DFT results

compound; case; functional; remark; ionization energy [eV]
Mo2SeTe3; sheet, uniaxial strain ε_yy = +1%, y in-plane and ⊥ shortest lattice vector; RPBE; doubtful; 4.74